Simulation summary

Formula & Space group & Case & Functional & Remark & Average in-plane normal stress (+ tensile, − compressive) [GPa] \\
\hline
silica & P2_1/c & (100) plane strained biaxially by -1.5% & non-SCC DFTB (tight binding) & doubtful: the cells may differ in a second way, such as a distortion that only some of them made, so their differences needn't come from the stated change & -0.331 \\
zinc-blende HgSe & F-43m & +2% biaxial strain in the (110) plane, other dimensions held & HSE06 & - & 2.080 \\
In4N2PSb & P3m1 & -3% biaxial strain in the (0001) plane & r2SCAN+D3(BJ)-ATM & - & -3.664 \\
tungsten triselenide & Pm-3m & +2.4% biaxial (001) strain at constant perpendicular cell length & PBEsol & - & 4.167 \\
Ba2Zn4Bi3P & C222 & (001) plane strained biaxially by +3% & HSE06 & - & 1.960 \\
Sn4SSeTe2 & R3m & +3.6% biaxial (11-20) strain at constant perpendicular cell length & PET-OMat-S (machine-learned potential) & - & 1.922 \\
SiGe3O8 & P-4 & (001) plane strained biaxially by -2.4% & rigid-ion Morse (force field) & - & -1.925 \\
B7P2As3Sb2 & R3m & (11-20) plane strained biaxially by +2.4% & PBEsol & - & 7.475 \\
ZnHgSeTe & P3m1 & (001) plane strained biaxially by +3% & rev-vdW-DF2 & - & 2.083 \\
Sn3Si4C3 & R3m & (0001) plane strained biaxially by +1% & r²SCAN & - & 1.777 \\
AgCu8 & I4/mmm & (001) plane strained biaxially by +2.4% & PBEsol & - & 1.918 \\
Sc3In3Ga2N8 & P2/m & +2.4% biaxial (010) strain at constant perpendicular cell length & PBEsol & - & 9.960 \\
ZrW2S5Se & Cm & (001) plane strained biaxially by +2.25% & rev-vdW-DF2 & - & 2.405 \\
Rb4SSe & P4/mmm & (001) plane strained biaxially by -0.5% & GAM & - & -0.148 \\
Pb3CdTe4 & Pmmm & (001) plane strained biaxially by -2% & PBEsol & - & -1.876 \\
RbKCaSnO4 & P2/m & (001) plane strained biaxially by +3% & PBEsol & - & 5.277 \\
orthorhombic antimony triselenide & Pnma & (010) plane strained biaxially by -2% & rVV10 & - & -1.014 \\
TaNbMo8 & Cmmm & (001) plane strained biaxially by +2% & BEEF-vdW & - & 6.771 \\
Heusler Fe2GaV & - & (001) plane strained biaxially by -0.75% & r²SCAN & - & -3.553 \\
InGa5As3Sb3 & P3m1 & +2.4% biaxial (0001) strain at constant perpendicular cell length & PBEsol & - & 2.965 \\
Zn3MoO6 & R3 & +2% biaxial strain in the (0001) plane & r²SCAN & doubtful: two programs disagree under PBEsol & 2.277 \\
Sb2S2Se & R-3m & (0001) plane strained biaxially by -2.25% & r2SCAN+rVV10 & - & -2.606 \\
monoclinic wolframite-type copper tungstate & P2/c & (010) plane strained biaxially by +2% & HSE06 & not the ground state; doubtful: two programs disagree under PBEsol & 3.823 \\
CaBi & P6_3/mmc & (0001) plane strained biaxially by -0.8% & HSE06 & - & -0.728 \\
VFeF6 & R-3 & +2% biaxial strain in the (0001) plane, other dimensions held & r²SCAN & doubtful & 0.712 \\
K3GeSe3 & C2/m & -3.6% biaxial strain in the (010) plane, other dimensions held & r²SCAN & - & -2.334 \\
rhombohedral barium bismuthate & - & (11-20) plane strained biaxially by +0.75% & PET-MAD-S 1.6 (machine-learned potential) & - & 0.650 \\
CaGe3S4 & Pm & +2.4% biaxial (010) strain at constant perpendicular cell length & LDA & - & 1.945 \\
Ba2Te2SeS & P1 & (001) plane strained biaxially by -2.4% & vdW-DF & - & -1.350 \\
Sr3Sc2O6 & I4/mmm & +2.4% biaxial (001) strain at constant perpendicular cell length & PBEsol & - & 5.994 \\
pseudowollastonite-type strontium metasilicate & - & (001) plane strained biaxially by +3.6% & r²SCAN & - & 3.513 \\
boron nitride & Fmm2 & +2% biaxial (010) strain at constant perpendicular cell length & rev-vdW-DF2 & - & 19.57 \\